At the HSE06 level, a neutral Ca antisite on the Pd site in CaPd2In7 in I4/mmm, #139 (pure-element reservoirs, 30-atom supercell) (remark: doubtful: it includes the strain energy of another functional's geometry) shows an energy of formation of 2.85 eV.
According to r2SCAN, a neutral Cd antisite on the Zn site in Cd5ZnSe2Te4 in P3m1, #156 (pure-element reservoirs, 48-atom supercell) has an energy of formation of -0.07 eV.
At the SevenNet-0 (machine-learned potential) level, a neutral Y antisite on the Rh site (site 2 of 3) in La2YRh4Sb3 in P-4m2, #115 (pure-element reservoirs, 30-atom supercell) shows an energy of formation of 0.51 eV.
At the MACE-MPA-0 (machine-learned potential) level, a neutral native Bi interstitial in Ca2BiSbO6 in R3, #146 (pure-element reservoirs, 40-atom supercell) shows an energy of formation of 3.86 eV.